First-principles data

formula; space group; case; method; remark; surface energy per unit area [J/m2]
hexagonal sodium iron hydride NaFeH₃; No. 194; (112̄0) surface, 7.5 Å slab; DFT (r2SCAN); doubtful: it includes the strain energy of another functional's geometry; 0.42
monoclinic RbSiH₃; No. 11; (100) surface, 13.8 Å slab; DFT-LDA; doubtful: it includes the strain energy of another functional's geometry; 0.21
Ta5Mn4Rh; P4/mmm; (101) surface, 11.8 Å film; r²SCAN+rVV10; doubtful: it includes the strain energy of another functional's geometry; 2.97
trigonal InGaPSb; No. 156; (112̄0) surface, 8.4 Å slab; PBEsol+D3(BJ); doubtful: it includes the strain energy of another functional's geometry; 0.52
orthorhombic lead oxide PbO; No. 19; (001) surface, 13.0 Å slab; r²SCAN+rVV10; -; 0.44
PtPdTe2Se2; Pc; (010) surface, 6.5 Å film; optPBE-vdW; doubtful: it includes the strain energy of another functional's geometry; 0.28
tetragonal intermetallic MoRuAl; No. 107; (110) surface, 4.2 Å slab; hybrid DFT (HSE06); doubtful: it includes the strain energy of another functional's geometry; 2.72
orthorhombic vanadium gold sulfide V₂AuS₄; No. 44; (110) surface, 12.3 Å slab; DFT (PBEsol); -; 1.07
monoclinic K₂PbSSe; No. 11; (010) surface, 4.3 Å slab; DFT (r2SCAN); -; 0.19
hexagonal intermetallic TaSn₂; No. 180; (0001) surface, 12.3 Å slab; r²SCAN+SOC; doubtful: it includes the strain energy of another functional's geometry; 1.25
triclinic intermetallic Sn₂HgBi₂; No. 2; (001) surface, 17.2 Å slab; hybrid DFT (HSE06); doubtful: it includes the strain energy of another functional's geometry; 0.39
monoclinic intermetallic PtAu₃In₂; No. 12; (100) surface, 6.3 Å slab; r²SCAN+SOC; doubtful: it includes the strain energy of another functional's geometry; 0.94
Sc2Pt4AlGe; Amm2; (010) surface, 3.5 Å film; r²SCAN+SOC; doubtful: it includes the strain energy of another functional's geometry; 1.55
cubic intermetallic SrTl₃; No. 221; (111) surface, 14.1 Å slab; DFT (PBEsol); -; 0.47
trigonal mercury tin sulfide HgSnS; No. 156; (112̄0) surface, 3.9 Å slab; hybrid DFT (HSE06); doubtful: it includes the strain energy of another functional's geometry; 0.14
monoclinic intermetallic AgCuNiSn; No. 11; (010) surface, 6.5 Å slab; DFT-LDA; doubtful: it includes the strain energy of another functional's geometry; 1.49
hexagonal intermetallic RhAl₂; No. 189; (101̄0) surface, 6.1 Å slab; optB88-vdW; doubtful: it includes the strain energy of another functional's geometry; 1.69
trigonal scandium hafnium tin carbide Sc₃HfSn₂C₂; No. 156; (112̄0) surface, 5.0 Å slab; DFT (PBEsol); -; 1.88
monoclinic intermetallic RuCo₂Ni₂; No. 12; (100) surface, 7.2 Å slab; HISS; doubtful: it includes the strain energy of another functional's geometry; 1.96
Sr3SiCl2; Immm; (100) surface, 12.2 Å film; DFT (PBEsol); -; 0.44
hexagonal intermetallic ScInAl; No. 187; (112̄0) surface, 9.3 Å slab; r²SCAN+D3(BJ); -; 1.18
trigonal mercury zinc telluride HgZn₂Te₃; No. 156; (112̄0) surface, 4.4 Å slab; DFT (r2SCAN); -; 0.19
orthorhombic Cu₂SnS₂Se; No. 36; (110) surface, 11.6 Å slab; WC; doubtful: it includes the strain energy of another functional's geometry; 0.45
tetragonal lanthanum scandium phosphide LaScP; No. 139; (100) surface, 4.2 Å slab; DFT (PBEsol); -; 1.06